DFT results

With MS-B86bl, we obtain for the cesium gold iodide Cs3Au2I in P4/mmm a calculated max. energy gap near E_F of 2.007 eV and a calculated highest occupied to lowest unoccupied eigenvalue gap of 2.007 eV.

With HSE, we obtain for a Ge-for-Ti substitution in cubic titanium disulfide (1/16 substitution) a calculated max. energy gap near E_F of 0.355 eV and a calculated highest occupied to lowest unoccupied eigenvalue gap of 0.355 eV. In the lab, undoped TiS2 (C6 (CdI2 type), P-3m1) shows an optical gap of 0.7 eV (298 K, near-stoichiometric, slightly Ti-rich).

Calculations on a Sn-for-Ca substitution in CaWO4 (calcium tungstate) in I41/a (x_Sn = 12.5%) with r2SCANh yield a calculated max. energy gap near E_F of 3.844 eV and a calculated highest occupied to lowest unoccupied eigenvalue gap of 3.844 eV.

With r²SCAN, we obtain for the scandium silver sulfide Sc5AgS8 in I-4m2 a calculated max. energy gap near E_F of 1.701 eV and a calculated highest occupied to lowest unoccupied eigenvalue gap of 1.701 eV.

Calculations on Ca2BiTaO6 in R-3 with HISS yield a calculated max. energy gap near E_F of 3.928 eV and a calculated highest occupied to lowest unoccupied eigenvalue gap of 3.928 eV.

Calculations on a N-for-P substitution (site 1 of 4) in AlGa5P4As2 in Pm (1/8 substitution) with r²SCAN yield a calculated max. energy gap near E_F of 0.280 eV and a calculated highest occupied to lowest unoccupied eigenvalue gap of 0.280 eV.

Calculations on a Sb-for-P substitution in IrPTe in P21/c (1/8 substitution) with GW (G0W0 from r2SCAN) yield a calculated max. energy gap near E_F of 1.254 eV and a calculated highest occupied to lowest unoccupied eigenvalue gap of 1.254 eV.

With PBEsol0, we obtain for a Zr-for-Ti substitution in TiS (titanium monosulfide) in I41md (1/18 substitution) a calculated max. energy gap near E_F of 0.697 eV and a calculated highest occupied to lowest unoccupied eigenvalue gap of 0.697 eV.

With HISS, we obtain for neutral interstitial N in zinc gallium tin nitride ZnGa2SnN4 in Pmm2 (simulation box of 32 atoms) (remark: doubtful) a calculated max. energy gap near E_F of 1.118 eV.

Calculations on a neutral Pb vacancy (site 6 of 7) in Pb7S3SeTe3 in Cm (42-atom cell) with DD-RSH-CAM yield a calculated max. energy gap near E_F of 0.865 eV and a calculated highest occupied to lowest unoccupied eigenvalue gap of 0.000 eV.

Calculations on an I-for-S substitution (next to 3 Cd and 1 Mn) in cadmium manganese sulfide Cd4MnS5 in I-4 (1/15 substitution) with CAM-B3LYP (remark: doubtful: the moment doesn't fit the electron count, so bands are partly filled on this k-mesh) yield a calculated max. energy gap near E_F of 2.663 eV, a calculated highest occupied to lowest unoccupied eigenvalue gap of 0.000 eV, a net spin magnetic moment per cell of 14.25 Bohr magnetons and a largest on-site spin moment of 4.448 Bohr magnetons.

Calculations on a Pb-for-Ba substitution (4-fold site) in lithium barium rhenium nitride LiBa2ReN4 in P21/m (1/8 substitution) with MN15 yield a calculated max. energy gap near E_F of 4.166 eV and a calculated highest occupied to lowest unoccupied eigenvalue gap of 4.166 eV.